rev-vdW-DF2 predicts that an ordered monolayer of the phosphonic acid C12H11O3P (R-PO(OH)2 → RPO3H* + H*, R = biphenyl-4-yl, H* on a surface anion) on bare (0001)-oriented α-Al2O3 substrate (2.56 molecules per nm², 1 per cell) (remark: protons moved, so the layer isn't quite the equation's product; includes a rearrangement of the surface) has an average number of molecule–surface bonds of 3 per molecule and a mean O_ads–Al_surf bond length of 1.82 Å.

r²SCAN+rVV10 predicts that the reaction Ta(NtBu)(NMe2)3 → Ta(NtBu)(NMe2)2* + NMe2* (Ta(NtBu)(NMe2)3 = (tert-butylimido)tris(dimethylamido)tantalum) at a full inhibitor layer of aniline (bound by aniline → C6H6N* + ½ H2; 1.9 per nm²) on Ru (0001), bare (1.57 nm² cell) (remark: not checked against measurements; from a constrained structure, not a true saddle) has a transition-state energy relative to the separated reactants of 0.17 eV, an activation energy from the adsorbed state of 1.33 eV and a transition-state destabilization by the inhibitor (positive if raised), inhibited minus uninhibited surface at their respective best sites of 3.82 eV.

ωB97M-V//ωB97X-D3(BJ) gives gaseous Nb(OMe) (name: methoxoniobium) (remark: the singlet is spin-contaminated, so the true gap may differ much) a ΔE_elec(singlet − quintet) of 0.62 eV.

rev-vdW-DF2 gives one B atom filling a single Nb vacancy 4.1 Å beneath the Si-terminated (10-12) facet of NbSi2 (B relaxes off the site) (remark: this method missed its lab check on pure metals; metastable, as the impurity lies lower away from the site) a substitution energy of B for Nb (B referenced to gas-phase BH3 minus 3/2 H2, Nb to solid Nb) of 3.76 eV.

ωB97M-V//ωB97X-D3(BJ) predicts that the gas-phase dissociation SnEt2Cl → SnEtCl + C2H5 (remark: not checked against measurements) has a ΔE_diss(0 K) of 1.25 eV.

HSE06 on r²SCAN geometries predicts that an In atom (bonded to 6 O; 3.99 Å from the defect) at an O vacancy (charge 0; the missing O was bonded to 4 In; nearest metals In at 2.0 Å, In at 2.1 Å, In at 2.3 Å, In at 2.4 Å and In at 3.5 Å) in amorphous ternary oxide containing indium and zinc in a mole ratio of 5 to 1 (remark: such values missed their lab check, which had only other elements; a learned potential made the glass; it may ionize in a larger cell) has an indium-115 quadrupolar coupling C_Q of -149 MHz.

r²SCAN+rVV10 gives a fully strained (unrelaxed in-plane) epitaxial Zn layer on Au(111) a pseudomorphic strain of the layer relative to its own hexagonal close-packed (0001) plane (positive when stretched) of 11.8 % and a film strain from lattice misfit, fcc (111) at the same volume per atom as the unstrained state (positive for tension) of 6.6 %.

transition-state theory on rev-vdW-DF2//r²SCAN+rVV10 predicts that Mo(CO)6 adsorbed on a full inhibitor layer of acetylacetone (enol) (bound by Hacac → C5H7O2* + ½ H2; 2.7 per nm²), less one molecule per cell, on W (110), bare (1.48 nm² cell, gas at 10 Pa) (remark: not checked against measurements; the adsorbed molecule has taken so much charge that it has all but reacted; with estimated vibrations) has a log₁₀ of the equilibrium fractional surface coverage of the undissociated molecule at 250 °C, reactions excluded of 0.0.

harmonic transition-state theory on RPBE//rev-vdW-DF2 predicts that the reaction Ir(cyclo[CCHCHCHCH])(C2H4)2* → Ir(C2H4)2* + cyclo[CCHCHCHCH]* on Si-terminated IrSi(011) (axes b < a < c) has a lg(k_fwd/s⁻¹) at 200 °C of 6.0, a lg(k_fwd/s⁻¹) at 300 °C of 7.2, a lg(k_fwd/s⁻¹) at 400 °C of 8.2 and a log10 of the site-normalized backward rate constant in s⁻¹ at unit coverages, 300 °C of 2.1.

r²SCAN+rVV10 predicts that the reaction [C2H3O2]* + Hf(MeCp)2Me(OMe) → Me* + [C2H3O2]Hf(MeCp)2(OMe) (Hf(MeCp)2Me(OMe) = methoxo(methyl)bis(methylcyclopentadienyl)hafnium) at a full inhibitor layer of acetic acid (bound by AcOH + NH2* → C2H3O2* + NH3; 4.3 per nm²) on a-Si3N4 with 4.3 NH2/nm² and 4.3 NH/nm² (1.16 nm² cell) (remark: not checked against measurements; its edge-sharing tetrahedra may be unusually reactive; one patch of a glass that a learned potential made; the separated products may be too high; the slab has a lower form) has a reaction energy from the separated reactants to the separated products of -0.50 eV.

optB88-vdW//rev-vdW-DF2 predicts that the decomposition step of surface-bound cyclic CCCH2CH2CHCHCHCH2 to cyclic CCCH2CH2CCHCHCH2 plus adsorbed H on Rh(211) (remark: not checked against measurements) has a reaction energy with each species adsorbed separately of 0.42 eV.

r²SCAN gives a vacancy of Hf in HfZrO4 in Pc (an ordered alloy, in its lowest form at each charge) (remark: not checked against measurements) a defect relaxation volume in charge state -2 at E_F = E_VBM of 5.4 Å³, a relaxation volume at charge -2, Fermi level at the bottom of the conduction band of 1.2 Å³, a slope of defect formation energy vs. (001) biaxial tensile strain, charge state -2, Fermi level at VBM of 22 meV/% and a linear coefficient of E_f(ε) for uniaxial stress in the [100] direction, ε > 0 in tension, charge state -2, ε_F at the VBM of 87 meV/%.